1. palladium silver arsenide Pd8AgAs2 (#12): r2SCAN volume per atom 16.0 Å³/atom